Simulation summary

Formula  Space group  Case  Functional  Remark  Formation energy with Fermi level in mid gap [eV]
Ag2In2Se3S  C2  Se vacancy, site 4c at 0.24 0.24 0.24, in the growth that favours it most  r2SCAN+rVV10 with HSE06 band edges  -  1.51
CdAl4As4Se  R3m, No. 160  nitrogen-for-selenium substitution, optimal growth conditions for forming the defect  r2SCAN with HSE06 band edges  -  2.32
β-Si3N4  P63/m  interstitial P, in the growth that favours it most  r2SCAN with HSE06 band edges  -  5.98
BeGeAs2  I-42d  Be vacancy, in the growth that favours it most  r2SCAN with HSE06 band edges  further charges may be stable  1.56
scheelite-type ScVO4  I41/a  Sc on V's site, in the growth that favours it most  r2SCAN with HSE06 band edges  further charges may be stable  2.22
SrCuScS3  Cmcm, No. 63  magnesium-for-scandium substitution, optimal growth conditions for forming the defect  r2SCAN with HSE06 band edges  -  0.00
indium phosphide (InP)  -  oxygen-for-phosphorus substitution, optimal growth conditions for forming the defect  r2SCAN+rVV10 with HSE06 band edges  -  1.55
TaRuSb  F-43m  Te on Sb's site, in the growth that favours it most  r2SCAN with HSE06 band edges  further charges may be stable  0.19
Cd3BeS4  P-43m, No. 215  cadmium vacancy, optimal growth conditions for forming the defect  r2SCAN with HSE06 band edges  further charges may be stable  1.84
Ga2TeSe4  I4/m, No. 87  iodine-for-selenium substitution, optimal growth conditions for forming the defect  r2SCAN+rVV10 with HSE06 band edges  further charges may be stable  1.87
3C-aluminum nitride  -  aluminum on the nitrogen site, optimal growth conditions for forming the defect  r2SCAN with HSE06 band edges  further charges may be stable  6.06
AgIn2SbTe2  Cmc2_1, No. 36  vanadium-for-indium substitution, optimal growth conditions for forming the defect  r2SCAN+rVV10 with HSE06 band edges  further charges may be stable  0.97